DFT results

1. bare W(110) surface, tetrakis(dimethylamido)hafnium adsorbed on a full inhibitor layer of imidazole (bound by imidazole → C3H3N2* + ½ H2; 6.1 per nm²), 1.48 nm² surface unit cell: transition-state theory on r2SCAN+rVV10 (remark: not checked against measurements; with estimated vibrations) Arrhenius desorption activation energy of the intact molecule at 250 °C 0.63 eV, log10(A_des / s⁻¹) for molecular desorption at 250 °C 19.1, log10(k_des/s⁻¹) for molecular desorption at 150 °C 11.5, log10(k_des/s⁻¹) for molecular desorption at 250 °C 13.0
2. OH-terminated disordered RuO2 layer on Ru(0001) at 3.8 OH/nm², modelling native ruthenium oxide, H2O adsorbed on a full inhibitor layer of acetic acid (bound by AcOH + OH* → C2H3O2* + H2O; 3.8 per nm²), 1.57 nm² surface unit cell: transition-state theory on r2SCAN+rVV10 (remark: this method missed its lab check on layers' densities and losses; one patch of a glass that a learned potential made) Arrhenius desorption activation energy of the intact molecule at 250 °C 1.25 eV, log10(A_des / s⁻¹) for molecular desorption at 250 °C 17.3, log10(k_des/s⁻¹) for molecular desorption at 150 °C 2.4, log10(k_des/s⁻¹) for molecular desorption at 250 °C 5.2, log10(k_des/s⁻¹) for molecular desorption at 350 °C 7.1, log10(k_des/s⁻¹) for molecular desorption at 450 °C 8.5
3. bare Cu(111) surface, bis(ethylcyclopentadienyl)ruthenium adsorbed on a full inhibitor layer of 1,3-diisopropylimidazol-2-ylidene (bound by IiPr → IiPr*; 1.3 per nm²), 1.48 nm² surface unit cell: transition-state theory on rev-vdW-DF2//r2SCAN+rVV10 (remark: not checked against measurements; with estimated vibrations) Arrhenius desorption activation energy of the intact molecule at 250 °C 0.56 eV, log10(k_des/s⁻¹) for molecular desorption at 150 °C 11.5, log10(k_des/s⁻¹) for molecular desorption at 250 °C 12.8
4. bare amorphous Al2O3, bis(cyclopentadienyl)ruthenium adsorbed, 1.11 nm² cell: transition-state theory on HSE06-D3(BJ)//r2SCAN+rVV10 (remark: not checked against measurements; includes a rearrangement of the surface; one patch of a glass that a learned potential made) Arrhenius desorption activation energy of the intact molecule at 250 °C 1.15 eV, log10(k_des/s⁻¹) for molecular desorption at 150 °C 3.5, log10(k_des/s⁻¹) for molecular desorption at 250 °C 6.1, log10(k_des/s⁻¹) for molecular desorption at 350 °C 7.9, log10(k_des/s⁻¹) for molecular desorption at 450 °C 9.1
5. amorphous Si3N4 film surface with NH2 and NH site densities of 4.3 and 4.3 nm⁻², respectively, bis(cyclopentadienyl)dihydridomolybdenum adsorbed on a full inhibitor layer of acetic acid (bound by AcOH + NH2* → C2H3O2* + NH3; 4.3 per nm²), 1.16 nm² surface unit cell: transition-state theory on r2SCAN+rVV10 (remark: not checked against measurements; one patch of a glass that a learned potential made; the slab has a lower form; with estimated vibrations) Arrhenius desorption activation energy of the intact molecule at 250 °C 0.72 eV, log10(A_des / s⁻¹) for molecular desorption at 250 °C 17.0, log10(k_des/s⁻¹) for molecular desorption at 150 °C 8.4, log10(k_des/s⁻¹) for molecular desorption at 250 °C 10.1, log10(k_des/s⁻¹) for molecular desorption at 350 °C 11.2
6. clean (100) surface of TiC, (cyclopentadienyl)tris(dimethylamido)hafnium adsorbed, 1.21 nm² surface unit cell: transition-state theory on r2SCAN+rVV10 (remark: not checked against measurements) Arrhenius desorption activation energy of the intact molecule at 250 °C 1.50 eV, log10(A_des / s⁻¹) for molecular desorption at 250 °C 23.1, log10(k_des/s⁻¹) for molecular desorption at 150 °C 5.2, log10(k_des/s⁻¹) for molecular desorption at 250 °C 8.7, log10(k_des/s⁻¹) for molecular desorption at 350 °C 11.0, log10(k_des/s⁻¹) for molecular desorption at 450 °C 12.6
7. clean (100) surface of TiN, MoO2Cl2 adsorbed on a full inhibitor layer of butanoic acid (bound by nPrCOOH → C4H7O2* + ½ H2; 5.6 per nm²), 1.78 nm² surface unit cell: transition-state theory on optB88-vdW//r2SCAN+rVV10 (remark: not checked against measurements; the adsorbed precursor is ionized, so this holds only at about one per cell; with estimated vibrations) Arrhenius desorption activation energy of the intact molecule at 400 °C 0.68 eV, log10(k_des/s⁻¹) for molecular desorption at 250 °C 9.9, log10(k_des/s⁻¹) for molecular desorption at 400 °C 11.4, log10(k_des/s⁻¹) for molecular desorption at 550 °C 12.3
8. bare Ru(0001) surface, tris(acetylacetonato)ruthenium adsorbed on a full inhibitor layer of bis(dimethylamino)dimethylsilane (bound by SiMe2(NMe2)2 → SiC6H17N2* + ½ H2; 1.9 per nm²), less one molecule per cell,, 1.57 nm² surface unit cell: transition-state theory on rev-vdW-DF2//r2SCAN+rVV10 (remark: not checked against measurements; it binds more strongly between the inhibitors; rates may be too high at low temperature; with estimated vibrations) Arrhenius desorption activation energy of the intact molecule at 250 °C 1.07 eV, log10(k_des/s⁻¹) for molecular desorption at 150 °C 6.8, log10(k_des/s⁻¹) for molecular desorption at 250 °C 9.2, log10(k_des/s⁻¹) for molecular desorption at 350 °C 10.9
9. amorphous HfO2 surface with an OH density of 6.7 nm⁻², HfCl4 adsorbed on a full inhibitor layer of 1,2,4-triazole (bound by triazole + OH* → C2H2N3* + H2O; 4.2 per nm²), less one molecule per cell,, 1.19 nm² surface unit cell: transition-state theory on r2SCAN+rVV10 (remark: not checked against measurements; one patch of a glass that a learned potential made; the adsorbed precursor has a lower state, perhaps behind a barrier; with estimated vibrations) Arrhenius desorption activation energy of the intact molecule at 250 °C 1.38 eV, log10(A_des / s⁻¹) for molecular desorption at 250 °C 17.5, log10(k_des/s⁻¹) for molecular desorption at 150 °C 1.1, log10(k_des/s⁻¹) for molecular desorption at 250 °C 4.2, log10(k_des/s⁻¹) for molecular desorption at 350 °C 6.3
10. (101)-oriented α-cristobalite SiO2 with single ≡Si–OH groups at a surface concentration of 4.9 nm⁻², MoCl5 adsorbed on a full inhibitor layer of (dimethylamino)trimethylsilane (bound by SiMe3(NMe2) + H* → SiC3H9* + C2H7N; 2.5 per nm²), less one molecule per cell,, 1.63 nm² surface unit cell: transition-state theory on HSE06-D3(BJ)//r2SCAN+rVV10 (remark: not checked against measurements; with estimated vibrations) Arrhenius desorption activation energy of the intact molecule at 400 °C 0.77 eV, log10(k_des/s⁻¹) for molecular desorption at 250 °C 9.1, log10(k_des/s⁻¹) for molecular desorption at 400 °C 10.8, log10(k_des/s⁻¹) for molecular desorption at 550 °C 11.8
11. OH/4H-SiC(0001) (one OH on every first-layer Si), methoxo(methyl)bis(methylcyclopentadienyl)hafnium adsorbed, 0.98 nm² surface unit cell: transition-state theory on HSE06-D3(BJ)//r2SCAN+rVV10 (remark: not checked against measurements; on the hexagonally stacked one of this polytype's two terraces) Arrhenius desorption activation energy of the intact molecule at 250 °C 0.76 eV, log10(k_des/s⁻¹) for molecular desorption at 150 °C 9.6, log10(k_des/s⁻¹) for molecular desorption at 250 °C 11.3, log10(k_des/s⁻¹) for molecular desorption at 350 °C 12.5
12. bare CoSi2(111), ending in a Si-Co-Si trilayer, HfCl4 adsorbed on a full inhibitor layer of aniline (bound by aniline → C6H6N* + H*; 3.6 per nm²), 1.10 nm² cell: transition-state theory on r2SCAN+rVV10 (remark: not checked against measurements; with estimated vibrations) Arrhenius desorption activation energy of the intact molecule at 250 °C 0.59 eV, log10(A_des / s⁻¹) for molecular desorption at 250 °C 16.9, log10(k_des/s⁻¹) for molecular desorption at 150 °C 9.9, log10(k_des/s⁻¹) for molecular desorption at 250 °C 11.3, log10(k_des/s⁻¹) for molecular desorption at 350 °C 12.2
13. wurtzite CoO(0001) with 5.7 bridging OH per nm² (a model of cobalt's native oxide), bis(ethylcyclopentadienyl)ruthenium adsorbed on a full inhibitor layer of butylphosphonic acid (bound by BuPO3H2 → PC4H10O3* + H*; 2.8 per nm²), 1.40 nm² cell: transition-state theory on optB88-vdW//r2SCAN+rVV10 (remark: not checked against measurements; this method nearly closes the oxide's gap; with estimated vibrations) Arrhenius desorption activation energy of the intact molecule at 250 °C 1.18 eV, log10(k_des/s⁻¹) for molecular desorption at 150 °C 4.1, log10(k_des/s⁻¹) for molecular desorption at 250 °C 6.9, log10(k_des/s⁻¹) for molecular desorption at 350 °C 8.7
14. unpassivated (010)-oriented NiSi (Pnma axes, with b the smallest lattice constant), bis(ethylcyclopentadienyl)ruthenium adsorbed on a full inhibitor layer of butanethiol (bound by BuSH → C4H9S* + H*; 4.4 per nm²), 1.13 nm² surface unit cell: transition-state theory on rev-vdW-DF2//r2SCAN+rVV10 (remark: not checked against measurements; the slab has a lower form; with estimated vibrations) Arrhenius desorption activation energy of the intact molecule at 250 °C 0.59 eV, log10(k_des/s⁻¹) for molecular desorption at 150 °C 11.2, log10(k_des/s⁻¹) for molecular desorption at 250 °C 12.6
15. bare Mo(110), MoF6 adsorbed on a full inhibitor layer of acetic acid (bound by AcOH → C2H3O* + O* + ½ H2; 3.9 per nm²), 1.54 nm² cell: transition-state theory on rev-vdW-DF2//r2SCAN+rVV10 (remark: not checked against measurements; the adsorbed precursor is ionized, so this holds only at about one per cell; with estimated vibrations) Arrhenius desorption activation energy of the intact molecule at 400 °C 0.82 eV, log10(k_des/s⁻¹) for molecular desorption at 250 °C 7.4, log10(k_des/s⁻¹) for molecular desorption at 400 °C 9.2, log10(k_des/s⁻¹) for molecular desorption at 550 °C 10.3
16. dimerized Si(100)-(2×1) slab bearing one NH2 per dimer along one side of the row and one H per dimer along the other, HfCl4 adsorbed on a full inhibitor layer of butanethiol (bound by BuSH + NH2* → C4H9S* + NH3; 3.4 per nm²), 1.18 nm² surface unit cell: transition-state theory on HSE06-D3(BJ)//r2SCAN+rVV10 (remark: not checked against measurements; with estimated vibrations) Arrhenius desorption activation energy of the intact molecule at 250 °C 1.04 eV, log10(k_des/s⁻¹) for molecular desorption at 150 °C 4.6, log10(k_des/s⁻¹) for molecular desorption at 250 °C 7.0, log10(k_des/s⁻¹) for molecular desorption at 350 °C 8.6
17. bare Ta(110) surface, bis(ethylcyclopentadienyl)ruthenium adsorbed on a full inhibitor layer of aniline (bound by aniline → C6H6N* + ½ H2; 2.4 per nm²), less one molecule per cell,, 1.23 nm² surface unit cell: transition-state theory on rev-vdW-DF2//r2SCAN+rVV10 (remark: not checked against measurements; with estimated vibrations) Arrhenius desorption activation energy of the intact molecule at 250 °C 2.17 eV, log10(k_des/s⁻¹) for molecular desorption at 150 °C -7.9, log10(k_des/s⁻¹) for molecular desorption at 250 °C -2.9, log10(k_des/s⁻¹) for molecular desorption at 350 °C 0.4
18. hydroxyl-covered hexagonal La2O3(0001) (OH coverage 10.0 nm⁻²), tetrakis(dimethylamido)hafnium adsorbed, 1.20 nm² surface unit cell: transition-state theory on rev-vdW-DF2//r2SCAN+rVV10 (remark: not checked against measurements; includes a rearrangement of the surface; the slab has a lower form; the surface has many forms, and lower ones may exist) Arrhenius desorption activation energy of the intact molecule at 250 °C 1.35 eV, log10(k_des/s⁻¹) for molecular desorption at 150 °C 8.7, log10(k_des/s⁻¹) for molecular desorption at 250 °C 11.8
19. bare TiSi2 (C54) (001), H2 adsorbed on a full inhibitor layer of acetic acid (bound by AcOH → C2H3O2* + H*; 3.2 per nm²), 1.57 nm² surface unit cell: transition-state theory on rev-vdW-DF2//r2SCAN+rVV10 (remark: r2SCAN+rVV10 missed its lab check on layers' densities and losses; the slab has a lower form) Arrhenius desorption activation energy of the intact molecule at 250 °C 0.01 eV, log10(k_des/s⁻¹) for molecular desorption at 150 °C 12.8, log10(k_des/s⁻¹) for molecular desorption at 250 °C 12.9, log10(k_des/s⁻¹) for molecular desorption at 350 °C 12.9, log10(k_des/s⁻¹) for molecular desorption at 450 °C 12.8
20. (0001)-oriented wurtzite ZnO with a hydroxyl-terminated surface carrying 5.6 bridged OH groups/nm², MoCl5 adsorbed, 1.08 nm² surface unit cell: transition-state theory on HSE06-D3(BJ)//r2SCAN+rVV10 (remark: not checked against measurements; includes a rearrangement of the surface; the polar slab has an unscreened field) Arrhenius desorption activation energy of the intact molecule at 250 °C 5.13 eV, log10(k_des/s⁻¹) for molecular desorption at 150 °C -43.2, log10(k_des/s⁻¹) for molecular desorption at 250 °C -31.5, log10(k_des/s⁻¹) for molecular desorption at 350 °C -23.6, log10(k_des/s⁻¹) for molecular desorption at 450 °C -17.9
21. bare Co(0001), (1-ethyl-1,4-cyclohexadiene)(ethylbenzene)ruthenium adsorbed, 1.47 nm² cell: transition-state theory on optB88-vdW//r2SCAN+rVV10 (remark: not checked against measurements; the adsorbed molecule has a nearly broken bond) Arrhenius desorption activation energy of the intact molecule at 250 °C 1.93 eV, log10(k_des/s⁻¹) for molecular desorption at 150 °C -4.6, log10(k_des/s⁻¹) for molecular desorption at 250 °C -0.2, log10(k_des/s⁻¹) for molecular desorption at 350 °C 2.8, log10(k_des/s⁻¹) for molecular desorption at 450 °C 4.9